Computed values

With harmonic transition-state theory on optB88-vdW//rev-vdW-DF2, we obtain for the reaction Ir(C2H4)2(Cp)* + H* → Ir(C2H4)2* + CpH* on Ir(211) (remark: the same calculation in rev-vdW-DF2 missed its lab check on barriers; an adsorbate's ring lies on the surface, and has nearly left its metal; a lower path, on which other bonds change too, may exist; the path's real top is probably higher; only an estimate, as no saddle converged) a log₁₀(k_1/s⁻¹), forward step, per site with θ = 1 for each adsorbed reactant, T = 200 °C of -6.2, a log₁₀(k_1/s⁻¹), forward step, per site with θ = 1 for each adsorbed reactant, T = 300 °C of -2.8 and a log₁₀(k_1/s⁻¹), forward step, per site with θ = 1 for each adsorbed reactant, T = 400 °C of -0.4.
Calculations on non-polar orthorhombic (Pbcn) Hf0.5Zr0.5O2 with S on 1.56% of the anion sites (unstressed, disorder represented by a single Hf16Zr16O63S quasirandom cell) with HSE06 on r2SCAN+rVV10 geometries (remark: not checked against measurements) yield an energy above the polar orthorhombic phase (Pca2_1) of 2.6 meV per formula unit.
Calculations on In-doped wurtzite CdS (P6₃mc) with In on 2.78% of the Cd sites (5.5×10²⁰ cm⁻³) (regular array of uncharged dopant atoms, r2SCAN+rVV10-optimized cell of the undoped host, spin-orbit effects omitted) with r2SCAN (remark: the same calculation in HSE06 missed its lab check) yield a c-axis optical effective mass of the undoped host at the same electron density in the rigid-band approximation of 0.354 m_e and a m*_opt ⊥ c (undoped host, rigid bands, same n) of 0.387 m_e.
Calculations on one impact of a neutral 50 eV Ar atom on bare W(110) (incident at 55° from the normal, on a line that passes 1.26 Å from W at the top and 1.01 Å from W at the top, slab at 0 K, depths below the host's highest atom, negative above it) with r2SCAN molecular dynamics (remark: one trajectory, not a mean) yield a projectile–nearest-atom separation at 74.8 fs of 4.61 Å.
Calculations on CH3NC(CH3)N* → CH3CNCH3* + N* on the Ni/Si-terminated NiSi(010) surface (lattice parameters b < a < c) with RPBE//rev-vdW-DF2 (remark: not checked against measurements) yield a ΔE of reaction with adsorbates at infinite separation of -0.34 eV.
With PBEsol, we obtain for the band of the bend of CH bonded to two C and Ru (mixed with the C-C stretch of CH bonded to two C and Ru; the 2nd highest in wavenumber of 4 such; 2 modes per cell) at the reacting site before the step O-H* + O-Ru(C5H5)* → (O)2Ru* + CpH (earlier: RuCp2 binds at O-H and loses Cp as CpH) on a-SiO2 surface at a coverage of 4.1 OH/nm² (computational cell 1.5 nm² in area) (remark: not checked against measurements; one small patch, and a learned potential made the glass) an integrated IR absorption intensity per cell, polarised along the surface normal of 1.3 km/mol.
Calculations on a Zn atom (bonded to 4 O; to 5 O without the defect; 2.26 Å from the defect) at an O vacancy (charge 0; the missing O was bonded to 1 Ga and 3 Zn; nearest metals Ga at 1.4 Å, Zn at 1.6 Å, Zn at 2.2 Å, Zn at 2.3 Å and Zn at 3.2 Å) in amorphous Ga-Zn oxide (Ga:Zn = 1:2) with r2SCAN (remark: such values missed their lab check; a learned potential made the glass) yield a ⁶⁷Zn quadrupolar coupling constant C_Q of 15.4 MHz and an asymmetry parameter of the nuclear quadrupole interaction of 0.59.
Calculations on the product complex of the gas-phase protolysis Ir(EtCp)(CO)2 + HI → IrI(CO)2 + EtCpH (singlet; EtCpH: 1-ethylcyclopentadiene) with r2SCAN-D4//ωB97X-D3(BJ) (remark: not checked against measurements) yield a relative enthalpy at 298 K (vs. separated reactants) of -53.7 kJ mol⁻¹.
With HSE06, we obtain for substitutional Nb on the Zr site next to substitutional Sr on the Zr site in monoclinic zirconium(IV) oxide (ground-state configuration in each charge state) (remark: the supercell may bias an open shell's anisotropy; not checked against measurements) a lowest eigenvalue of the elastic dipole tensor in charge state -2, with the Fermi level at the VBM (positive for lattice expansion) of 5.9 eV, a P_2 (principal elastic dipole components ordered P_1 ≤ P_2 ≤ P_3, positive = expansive), q = -2, E_F = E_VBM of 14.2 eV and a largest principal value of the elastic dipole tensor in charge state -2 with the Fermi level at the VBM (positive for lattice expansion) of 21.2 eV.
With transition-state theory on RPBE with PBEsol's prefactor, we obtain for an individual Hf adatom at the Ru(0001) B-step with triangular microfacets (remark: the same calculation in r2SCAN+rVV10 missed its lab check on barriers) a jump rate per path parallel to the step at its foot, 25 °C of 1.2e+06 s⁻¹, a jump rate per path parallel to the step at its foot, 100 °C of 2e+07 s⁻¹, a jump rate per path parallel to the step at its foot, 250 °C of 5e+08 s⁻¹ and a jump rate per path parallel to the step at its foot, 400 °C of 3e+09 s⁻¹.
Calculations on a Ga atom (bonded to 5 O; 2.72 Å from the defect) at interstitial H (charge +1; as a hydroxyl; nearest metals Ga at 2.2 Å, Zn at 2.4 Å, Ga at 2.7 Å, In at 2.8 Å and In at 2.9 Å) in amorphous In-Ga-Zn oxide (In:Ga:Zn = 1:4:1) with r2SCAN (remark: such values missed their lab check; a learned potential made the glass) yield a ⁷¹Ga quadrupole coupling constant (C_Q) of 15.9 MHz and an asymmetry parameter of the nuclear quadrupole interaction of 0.82.
Calculations on SiH2I2 adsorbed on the Si-terminated C54-TiSi2(111) surface precovered with 8.8 Si atoms/nm² (slab area 1.36 × 10⁻¹⁴ cm² per cell) with RPBE//rev-vdW-DF2 (remark: the same calculation in rev-vdW-DF2 missed its lab check on clean surfaces) yield an adsorption energy, with more negative values meaning stronger binding of 0.29 eV.
With r2SCAN on r2SCAN+rVV10 geometries, we obtain for hexagonal WSe2 (2H, P63/mmc) with 6.25% Br occupancy of the Se site (2.0×10²¹ Br atoms/cm³) (bulk layered material, ordered neutral dopants, lattice constants fixed at pristine r2SCAN+rVV10 values, SOC neglected) (remark: the same calculation in HSE06 missed its lab check; the sampled k-points may miss some valleys) an optical effective mass of the undoped host with the same number of electrons added in a jellium background of 0.633 m_e and a Drude plasma frequency of the pristine host with the same electron concentration and a uniform compensating background of 2.10 eV.
With rev-vdW-DF2, we obtain for the band of the O-H stretch of OH bonded to Si (3 modes per cell) at the reacting site before the step O-H* + HfCl4 → O-HfCl3* + HCl on Si0.5Ge0.5(100) dimer row with OH on Si and H on Ge in every dimer, alternating side to side (computational cell 1.2 nm² in area) (remark: one random arrangement of the alloy) a mean length of the bonds involved in the stretch of 0.973 Å.
With r2SCAN, we obtain for Cu3Sn (Pmmn, no. 59) (D0ₐ-type (b < c < a), uniaxial tensile stress along [100]) a bond length d of the most stretched Cu–Cu pair at a tensile strain of 10% of 3.109 Å, a bond length d of the most stretched Cu–Cu pair at a tensile strain of 10.6% of 3.114 Å, a bond length d of the most stretched Cu–Cu pair at a tensile strain of 11.2% of 3.121 Å and a bond length d of the most stretched Cu–Cu pair at a tensile strain of 12.5% of 3.134 Å.
With r2SCAN+rVV10, we obtain for HfO2:(Al,Nb) in the polar Pca2₁ phase, on 6.25% and 6.25% of cation sites respectively (biaxially strained (0%) (001) film, single Hf28Al2Nb2O64 SQS, coherent polarization reversal through the tetragonal structure) (remark: the tetragonal structure is distorted) a volume per cation site (TS) of 32.90 Å^3 and a calculated band gap (at the transition state) of 3.73 eV.
Calculations on a Ni interstitial defect in beta-gallium sesquioxide (C2/m, no. 12) (charge state +2, 2 unpaired electrons, free-carrier scattering neglected, defect concentration 1 × 10²⁰ cm⁻³) with PBEsol (partly with r2SCAN force constants) + T-matrix and Boltzmann transport (remark: the same calculation in r2SCAN missed its lab check on dopants that give free carriers; the defect's scattering is probably a little low; leaves out scattering by the defect's spin or reorientation; the longest shear waves are probably too slow) yield a mode-averaged phonon-defect scattering rate at 1 THz with only the interatomic force constants (IFCs) perturbed of 0.91 ns⁻¹.
With ωB97M-V//r2SCAN+rVV10, we obtain for the reaction Al(dmae)* + F* + Hdmae(g) → Al(dmae)2* + HF(g) (dmae = 2-dimethylaminoethoxide) at a top Al atom (originally bonded to 3 F and 3 O) on fluorinated α-Al2O3(0001), with 10.2 F per nm² (in a rebuilt form of the surface, 1.37 nm² cell) (remark: not checked against measurements; the surface has many rebuilt forms, and lower ones may exist) a ΔE of ligand uptake of -0.68 eV.
Calculations on an O atom (bonded to 2 Ga and 1 Zn; 2.74 Å from the defect) at interstitial H (charge +1; as a hydroxyl; nearest metals Ga at 2.4 Å, Ga at 2.4 Å, Ga at 2.4 Å, Ga at 2.5 Å and Ga at 2.9 Å) in amorphous Ga-Zn mixed oxide with a molar Ga-to-Zn ratio of 5:1 with HSE06 on r2SCAN geometries (remark: such values missed their lab check; a learned potential made the glass) yield a ¹⁷O quadrupole coupling constant (C_Q) of 3.86 MHz.
Calculations on the homogeneous gas-phase protolytic reaction between SiH2I2 and H2O2 producing SiHI2OOH and H2 with transition-state theory with Eckart tunneling on CCSD(T)//ωB97X-D3(BJ) (remark: the same calculation in ωB97M-V missed its lab check on rates; its basis overbinds saddles with such heavy atoms, so the barrier is probably too low) yield a log10 k at 100 °C (high-pressure limit, k in cm³ molecule⁻¹ s⁻¹) of -33.6, a log10 k at 200 °C (high-pressure limit, k in cm³ molecule⁻¹ s⁻¹) of -29.7, a log10 k at 300 °C (high-pressure limit, k in cm³ molecule⁻¹ s⁻¹) of -27.0 and a log10 k at 400 °C (high-pressure limit, k in cm³ molecule⁻¹ s⁻¹) of -25.0.
With optB88-vdW//rev-vdW-DF2, we obtain for the reaction SiF4* → SiF3* + F* on Si-terminated TaSi2(10-12) precovered with 3.9 Cl per nm² (1.53 nm² cell) (remark: the same calculation in rev-vdW-DF2 missed its lab check on clean surfaces' barriers) a transition-state energy relative to the adsorbed reactant of 0.55 eV, an activation energy of the reverse reaction from the separately adsorbed products of 0.89 eV, an apparent activation barrier, referenced to the gas-phase reactant of 0.19 eV and a change in apparent activation energy relative to the clean surface, both measured from the gas phase of -0.14 eV.
With rev-vdW-DF2, we obtain for the band of the C-O stretch of O bonded to C and two Mo (the higher in wavenumber of 2 such; one mode per cell) at the reacting site after the step CoCp(CO)2 → Co(C5H5)(CO)* + CO* on bare Mo(110) surface (computational cell 1.1 nm² in area) (remark: the product may have lower forms) a mean length of the bonds involved in the stretch of 1.280 Å.
Calculations on SiF2 adsorbed on a Si-terminated ZrSi2(021) slab (axes c < a < b) with detailed balance with unit sticking on optB88-vdW//rev-vdW-DF2 (remark: the same calculation in rev-vdW-DF2 missed its lab check on binding energies) yield a log10 of the rate constant for desorption in s⁻¹ at 200 °C of -3.9, a log10 of the rate constant for desorption in s⁻¹ at 300 °C of -0.3 and a log10 of the rate constant for desorption in s⁻¹ at 400 °C of 2.1.
Calculations on an individual Mo adatom at the Os(0001) B-step with triangular microfacets with RPBE (remark: the same calculation in r2SCAN+rVV10 missed its lab check on barriers) yield a terrace migration energy for hopping, upper terrace of 0.637 eV, an edge-diffusion activation barrier at the lower step edge (hop mechanism) of 0.750 eV, a hopping barrier for interlayer transport down the step, measured from the upper-edge site of 0.678 eV, a saddle-point energy for hopping down the step relative to the terrace-diffusion saddle point of 0.197 eV, an exchange barrier for interlayer transport down the step, measured from the upper-edge site of 1.036 eV and a step-edge (Ehrlich–Schwoebel) barrier for interlayer exchange, descent saddle minus terrace saddle of 0.556 eV.
With ωB97M-V/SMD//B3LYP-D4, we obtain for the second intermediate in the aqueous cleavage of the Si-C bond of SiF3-CH2SiH3 (a cluster model of SiC or SiCO) by water (helped by ethylenediamine) (3 further explicit waters, etchant at 1 mol/L, associative path; at this point: adduct) a Wiberg bond order (WBO) of the silicon–carbon bond to the leaving group of 0.67, an intrinsic atomic orbital (IAO) charge on the Si center of 1.83 e and an intrinsic atomic orbital (IAO) charge of the departing carbon of -1.10 e.
Calculations on gaseous SiMe3(CH2Ph) (name: (benzyl)trimethylsilane) with binary-encounter-Bethe (BEB) theory on Hartree-Fock orbitals with an ωB97M-V threshold (remark: this method missed its lab check) yield a peak total electron-impact ionisation cross-section of 26.9 Å².
Calculations on a 2-atom magnesium nucleus on the clean MgO(100) surface (most stable structure located, not reacted with the substrate) with PBEsol (remark: the same calculation in r2SCAN+rVV10 missed its lab check) yield an energy per atom to break the cluster up completely into isolated adatoms on the surface of 0.05 eV, an E_detach (one atom to an isolated adatom) of 0.09 eV, an energy per atom relative to the bulk metal of 1.20 eV and a binding energy per atom relative to free atoms (positive = bound) of 0.51 eV.
With HISS + one-dimensional multiphonon theory with HSE06 coupling, we obtain for substitutional In on the Zn site next to an O-site vacancy in wurtzite zinc monoxide (spin magnetic moments of 0 and 1 μB in charge states +3 and +2, respectively, metastable in charge state +2) (remark: one charge is never the lowest (negative U); the pair isn't bound at some charges; one vibration describes it poorly; from an extrapolated curve; near or past the s-wave limit, so it only shows fast capture; such values missed their lab check badly, and real capture can be far faster) an electron capture cross-section σ_n at room temperature via direct multiphonon emission, defect charge q = +3 before capture of 3.9e-13 cm².
Calculations on the etch step (*Ge)(*GeH)2GeF + F2(g) → (*Ge)(*GeH)GeF2 + *GeHF (F2 breaking the Ge-Ge chain bond) on Ge(110) with a monolayer of H (one on each outermost Ge atom) (simulation box with 1.36 nm² in-plane area) with r2SCAN+rVV10 (remark: this method missed its lab check on barriers; a lower path may exist; for an etchant aimed at that atom, though a free one may go elsewhere; no saddle was found) yield an activation energy relative to the start of the reaction path of 0.00 eV.
Calculations on gas-phase ligand exchange between ScH2Cl and AlH3 to form ScH3 and AlH2Cl with PW6B95-D3(BJ)//ωB97X-D3(BJ) (remark: not checked against measurements) yield a Δ_rH(298 K) of 70.1 kJ mol⁻¹.
Calculations on the bond scission of adsorbed CH3CH that gives CH3C* and H* on rhodium (100) with rev-vdW-DF2 yield a C-H bond length in the transition state (breaking bond) of 1.43 Å, an imaginary frequency of the transition state (magnitude, rigid slab) of 434 cm⁻¹, a net adsorbate charge at the transition state from Bader analysis of -0.28 e and a change in forward activation energy on including zero-point energy of -0.08 eV.
Calculations on a C atom (in C6H15O3Ti; bonded to H, O and 2 C; one of 2 alike) of the adsorbed product of the step O-Ti(OiPr)3* + H2O → O-Ti(OH)(OiPr)2* + iPrOH (earlier: Ti(OiPr)4 binds at O-H and loses OiPr as iPrOH) on a-InGaZnO4 with OH coverage of 6.9 nm⁻² (coverage 0.86 × 10¹⁴ cm⁻²) with HSE06 ΔSCF on r2SCAN+rVV10 geometries (remark: not checked against measurements; one small patch, and a learned potential made the glass; the surface is metastable, as it has a lower form; the product may have lower forms) yield a core-level C 1s binding-energy shift (relative to C bonded to H, O and 2 C in gaseous Ti(OiPr)4) of -0.35 eV.